Computed values

compound & space group & case & theory & volume per atom [Å^3/atom] \\
\hline
HfZrO4 & Pc & at 16 GPa & r2SCAN meta-GGA & 10.6 \\
GeSi7 & Pmm2 & at 2 GPa & GFN1-xTB (tight binding) & 21.8 \\